Computed values

At the N12-SX level, MgPbSe$_{2}$ (P-3m1) shows a calculated band gap of 1.1 eV.
At the HSE level, ordered Zr$_{0.5}$Ti$_{0.5}$Zn$_{2}$ (F-43m) shows a calculated band gap of 0.0 eV.